Computed values

DFT (PBEsol) gives In2GaAlN4 (Amm2) (+1% uniaxial strain along [100], other dimensions held) a photon energy at which the absorption coefficient reaches 10 μm⁻¹ of 2.445 eV, a reflectance (589 nm) of 21.47 %, a real part of the complex refractive index at 589 nm of 2.664, an extinction coefficient k at 589 nm of 0.380, a real part of the complex refractive index at 193 nm of 2.246 and an extinction coefficient k at 193 nm of 1.550.
MACE-MPA-0 (machine-learned potential) gives In2Al3AsP4 (R3m) (-0.8% biaxial strain in the (0001) plane) a strain energy Es of 1.561 meV atom⁻¹ and a mean in-plane normal stress in the tension-positive convention of -1.348 GPa.
SCAN predicts that AlAsS2 (P2/c) (at 6 GPa) has a near-Fermi-level density of states (DOS, window half-width ≈ 0.2 eV) of 0.146 states/eV per atom.
DFT (PBEsol) gives CuIn2Bi (R3m) (at 3 GPa) a near-Fermi-level density of states (DOS, window half-width ≈ 0.2 eV) of 0.420 states/eV per atom and an average Fermi velocity of 9.436 10⁵ m/s.
MACE-MPA-0 (machine-learned potential) gives Zr2NiBiP (P6_3/mmc) a mean atomic volume of 19.3 Å³/atom.
GFN1-xTB (tight binding) predicts that In3Ga4SbAs6 (Cm) (+1% biaxial strain in the (001) plane) has a strain energy Es of 1.526 meV atom⁻¹ and a mean in-plane normal stress in the tension-positive convention of 0.975 GPa.
TPSSh gives Cu6PbWSe8 (F-43m) (remark: doubtful: the run may have ended in a false, metastable or unconverged electronic or spin state) a calculated smallest valence-to-conduction band gap at the same k-point of 0.231 eV.
DFT-LDA predicts that FeCoIn (P3m1) has a mean atomic volume of 13.0 Å³/atom.